Calculations on an O atom (bonded to 3 Ga; 3.15 Å from the defect) at interstitial H (charge +1; as a hydroxyl; nearest metals Ga at 2.3 Å, Ga at 2.4 Å, Ga at 2.7 Å, Ga at 2.9 Å and Ga at 3.0 Å) in amorphous Ga-Zn oxide (Ga:Zn = 5:1) with LAK on r²SCAN geometries (remark: such values missed their lab check; a learned potential made the glass) yield a quadrupole coupling C_Q of ¹⁷O of 4.69 MHz.